First-principles data

| Formula | Symmetry | Theory | Remark | Excess enthalpy over a mechanical mixture of Fm-3m KF and Fm-3m LiF [meV atom⁻¹] |
|---|---|---|---|---|
| ordered K0.5Li0.5F | C2/m, No. 12 | r²SCAN | doubtful: the cell and its end members may not have kept one structure | 100.9 |